With HSE06, we obtain for Ca on Al's site in YAG (Y3Al5O12) in Ia-3d (on the 16a site with 6 O neighbours at a mean 1.92 Å) a Ca–O nearest-neighbour bond length for charge +1 of 2.19 Å, an off-center displacement of Ca (charge state +1) of 0.09 Å, a Ca–O nearest-neighbour bond length for charge -1 of 2.21 Å and an off-center displacement of Ca (charge state -1) of 0.00 Å.

With r²SCAN, we obtain for substitutional Ca on the Nb site in trigonal LiNbO₃ (remark: this charge state isn't settled) a Ca–O nearest-neighbour bond length for charge +3 of 2.18 Å and an off-center displacement of Ca (charge state +3) of 0.25 Å.

With r²SCAN, we obtain for Ca on Zr's site in ZrO2 in P42/nmc a Ca–O nearest-neighbour bond length for charge 0 of 2.25 Å and an off-center displacement of Ca (charge state 0) of 0.09 Å.